Calculated properties

r2SCAN predicts that Ti substituting for Ru at the metastable form of the coincidence interface of RuAl(110) with O-terminated α-quartz SiO2(0001) (site of lowest segregation energy, one solute atom per 1.26 nm², near-coincidence match of 10:6 surface cells, in-plane rotation 0°, misfit accommodated by straining SiO$_2$ 1.1% and -1%) (remark: an idealized interface, with no sites tried inside the SiO2; the partner has distorted; the clean interface may be only metastable; the host has moments that may be an artifact; the interface was relaxed in a higher electronic state) has a r$_{min}$(Ti–O) measured from the solute of 1.95 angstrom, a r$_{min}$(Ti–Ru) measured from the solute of 2.46 angstrom, a Bader charge of the Ti solute of 1.67 e, a Hirshfeld spin moment of the Ti solute of 0.01 Bohr magnetons and a Voronoi volume of the Ti solute of 14.3 Å3.